DFT results

Hf2PSeSCl, 2D sheet
functional: PBE
remark: doubtful: it includes the strain energy of another functional's geometry
enthalpy of mixing from the two-dimensional end members Hf2PS2Cl and Hf2PSe2Cl of the same structure type: -1.156 meV/atom